DFT results

formula, case, theory, remark, result
"O-vacancy defect with NH added, near the a-Al2O3/a-In3GaZn2O8 heterointerface", "within non-crystalline Al2O3, 0.4 Å from interface no. 1", HISS, one site in one model; not checked against measurements, binding energy (positive if bound) relative to a free NH radical (charge 0 before and after) 6.31 eV
"O-vacancy defect with NH added, near the a-Al2O3/a-InGa3Zn2O8 heterointerface", "within non-crystalline Al2O3, 0.7 Å from interface no. 1", r²SCAN, one site in one model; includes a wider rearrangement of the stack; not checked against measurements, binding energy (positive if bound) relative to a free NH radical (charge +1 before and after) 4.31 eV; binding energy (positive if bound) relative to a free NH radical (charge 0 before and after) 7.22 eV
O vacancy–NH complex near the amorphous SiO2/amorphous InGaZnO4 interface (model 2), "within non-crystalline InGaZnO4, 6.6 Å from interface no. 1", r²SCAN, one site in one model; a nearby site is lower; a lower state of another sort isn't counted; a lower structure may be missing; the passivant doesn't stay bonded at the defect; not checked against measurements, binding energy (positive if bound) relative to a free NH radical (Fermi level at the VBM of amorphous InGaZnO4) 3.08 eV; binding energy (positive if bound) relative to a free NH radical (Fermi level at mid-gap of amorphous InGaZnO4) 4.49 eV
an O vacancy with added NH near the interface of amorphous HfO2 on amorphous In2O3, 1.0 Å into the amorphous HfO2 from interface 1, HSE06, one site in one model; the passivant doesn't stay bonded at the defect; not checked against measurements, binding energy (positive if bound) relative to a free NH radical (charge +1 before and after) 4.01 eV
"O-vacancy defect with NH added, near the a-Al2O3/a-InGaZnO4 heterointerface", "within non-crystalline InGaZnO4, 1.5 Å from interface no. 1", r²SCAN, one site in one model; the carrier is trapped on other atoms nearby; not checked against measurements, binding energy (positive if bound) relative to a free NH radical (charge +1 before and after) 3.27 eV; binding energy (positive if bound) relative to a free NH radical (charge 0 before and after) 4.65 eV
"O-vacancy defect with NH added, near the a-HfO2/a-InGaZn4O7 heterointerface", "within non-crystalline InGaZn4O7, 0.6 Å from interface no. 1", HSE06, one site in one model; a nearby site is lower; a lower state of another sort isn't counted; includes a wider rearrangement of the stack; a lower structure may be missing; the passivant doesn't stay bonded at the defect; not checked against measurements, binding energy (positive if bound) relative to a free NH radical (charge +2 before and after) 1.70 eV; binding energy (positive if bound) relative to a free NH radical (Fermi level at the VBM of amorphous InGaZn4O7) 5.18 eV; binding energy (positive if bound) relative to a free NH radical (Fermi level at mid-gap of amorphous InGaZn4O7) 2.71 eV
"O-vacancy defect with NH added, near the a-HfO2/a-In3GaZn2O8 heterointerface", "within non-crystalline In3GaZn2O8, 0.5 Å from interface no. 1", HSE06, one site in one model; a lower structure may be missing; the passivant doesn't stay bonded at the defect; includes a wider rearrangement of the stack; not checked against measurements, binding energy (positive if bound) relative to a free NH radical (charge +2 before and after) 2.63 eV; binding energy (positive if bound) relative to a free NH radical (Fermi level at the VBM of amorphous In3GaZn2O8) 5.06 eV
a regular Si-Si bond with added NH near the interface of SiO2 on Si(001) (model 3), 1.6 Å into the Si from interface 1, HSE06, one site in one model; a lower structure may be missing; not checked against measurements, binding energy (positive if bound) relative to a free NH radical (charge 0 before and after) 4.68 eV; binding energy (positive if bound) relative to a free NH radical (Fermi level at the VBM of Si) 4.68 eV; binding energy (positive if bound) relative to a free NH radical (Fermi level at mid-gap of Si) 4.68 eV; binding energy (positive if bound) relative to a free NH radical (Fermi level at the CBM of Si) 4.68 eV